Compound & Case & Functional & Intrinsic atomic orbital charge on Y [e] & Mean intrinsic atomic orbital charge per HO2 ligand [e] & Mean intrinsic atomic orbital charge per water ligand [e] & Intrinsic atomic orbital charge on the most positive H [e] \\
\hline
aqueous [Y(HO2)2(H2O)5]⁺ & distorted tricapped trigonal prismatic, singlet, ligand bound by 2 O and 2 OH, protonated at coordinated O ×2; ligand, in any protonation state: peroxide & ωB97M-V/SMD//B3LYP-D4 with no outer waters & 1.39 & -0.58 & 0.15 & 0.432 \\